HISS gives a regular As-As bond with an added H atom near the Al2O3/As-terminated In0.5Ga0.5As(001) interface (site in In0.5Ga0.5As, distance to interface 2 = 1.2 Å, lower (001) face with As termination, next to Al2O3) (remark: one site in one model; a metastable level in HSE06; includes a wider rearrangement of the stack; the same calculation in HSE06 missed its lab check) a transition level above valence band of In0.5Ga0.5As (0/-1) of 0.49 eV.
r2SCAN predicts that an As vacancy near the heterointerface of In0.5Al0.5As grown pseudomorphically on In0.5Ga0.5As(001) (2.2 angstroms inside the In0.5Al0.5As from interface 1, at a site with 2 Al and 2 In bonds) (remark: one site in one model; one charge is only metastable; the defect moves or rebonds away from this site; not converged with the cell's size; the same calculation in HSE06 missed its lab check) has a transition level above valence band of In0.5Ga0.5As (-1/-3) of 0.94 eV.